First-principles data

According to r2SCAN, SrY5S6 (C2/m) has a 4d orbital population per Y atom (occupied states) of 2.2, a 3p orbital population per S atom (occupied states) of 4.8 and a barycentre of the filled part of the S 3p band referenced to the Fermi energy of -5.39 eV.